First-principles data

[r²SCAN+rVV10] LaScC₂ [P2₁/m] (remark: the magnetic order is undecided): maximum on-site magnetic moment = 0.08 Bohr magnetons, spontaneous magnetization = 0.06 T, magnitude of the spin polarization at the Fermi level = 30 %
[r2SCAN meta-GGA] SrSnNbN₃ [P3̄m1] (remark: the magnetic order is undecided): maximum on-site magnetic moment = 0.06 Bohr magnetons, spontaneous magnetization = 0.01 T, magnitude of the spin polarization at the Fermi level = 37 %
[r2SCAN meta-GGA] Mn2CoB [C2/m]: maximum on-site magnetic moment = 3.02 Bohr magnetons, spontaneous magnetization = 0.00 T, magnitude of the spin polarization at the Fermi level = 0.00 %, energetic preference for ferromagnetism over the lowest-lying alternative ordering = -71 meV per magnetic atom
[r2SCAN meta-GGA] CsAgFeCrV₂O₉ [P2₁/m]: maximum on-site magnetic moment = 3.81 Bohr magnetons, spontaneous magnetization = 0.00 T, energetic preference for ferromagnetism over the lowest-lying alternative ordering = -25 meV per magnetic atom